Calculated properties

Crystal	Functional	Remark	Log10 of the forward rate constant in s⁻¹ (200 °C)	Log10 of the forward rate constant in s⁻¹ (300 °C)	Log10 of the forward rate constant in s⁻¹ (400 °C)	Log10 of the backward rate constant in s⁻¹ (300 °C, per site at unit coverages)
Cl loss from SiClN(CH$_{3}$)$_{2}$* to give SiN(CH$_{3}$)$_{2}$* and Cl* on the Si-terminated (210) facet of TiSi (axis convention b < c < a)	harmonic transition-state theory on optB88-vdW//rev-vdW-DF2	the same calculation in rev-vdW-DF2 missed its lab check on barriers	12.0	12.1	12.2	10.9
the reaction SiClF* → SiF* + Cl* on Si-terminated C49-TiSi2(021) (axes a < c < b)	harmonic transition-state theory on RPBE//rev-vdW-DF2	-	3.7	5.3	6.3	2.0